Simulation summary

Compound; System; Theory; Remark; Result
α-cristobalite SiO2(101) with 4.9 NH2 per nm²; "etch step (*O)SiF3 + HF(g) → *OH + SiF4(g) (HF breaking the last Si-O back bond; once the site has reacted with 2 HF), 1.63 nm² cell"; transition-state theory on RPBE//r²SCAN+rVV10; "r2SCAN+rVV10 missed its lab check on barriers; the surface is metastable, as it has a lower form"; "log10 of the forward rate per vacant site (s⁻¹) from the gas at a reactant partial pressure of 1 Torr and 250 °C -6.9; log10 of the forward rate per vacant site (s⁻¹) from the gas at a reactant partial pressure of 1 Torr and 600 °C -3.3; log10(k/s⁻¹) for barrier crossing from the adsorbed state at 25 °C -10.5; log10(k/s⁻¹) for barrier crossing from the adsorbed state at 250 °C -0.7; log10(k/s⁻¹) for barrier crossing from the adsorbed state at 600 °C 4.6"
hydrogen-terminated germanium (111) with one Ge-H bond per top-layer atom; etch step (*Ge)GeH2(OH) + H2O(g) → *GeH + GeH2(OH)2(g) (H2O breaking the last Ge-Ge back bond), 1.25 nm² cell; transition-state theory on rev-vdW-DF2//r²SCAN+rVV10; r2SCAN+rVV10 missed its lab check on barriers; "log10 of the forward rate per vacant site (s⁻¹) from the gas at a reactant partial pressure of 1 Torr and 25 °C -17.2; log10 of the forward rate per vacant site (s⁻¹) from the gas at a reactant partial pressure of 1 Torr and 250 °C -8.8; log10 of the forward rate per vacant site (s⁻¹) from the gas at a reactant partial pressure of 1 Torr and 600 °C -4.3; log10(k/s⁻¹) for barrier crossing from the adsorbed state at 25 °C -12.3; log10(k/s⁻¹) for barrier crossing from the adsorbed state at 250 °C -2.2; log10(k/s⁻¹) for barrier crossing from the adsorbed state at 600 °C 3.1"